We ran DFT (r2SCAN) on Pb replacing Al (Pb_Al) in corundum (aluminium oxide) (net spin 0 μB at charge +1 and 1 μB at charge 0) and found that its mass-weighted displacement ΔQ between the charge states (+1/0) is 2.84 amu^½ Å and its largest displacement of an atom between the charge states (+1/0) is 0.17 Å.